CuFe4Ni3 (space group Cmmm); PBEsol+DMFT; computed band gap: 0.0 eV
As2Ga5P2Sb (space group C2), (100) surface plane, 17.9 Å film; hybrid DFT (HSE06); computed band gap: 1.6 eV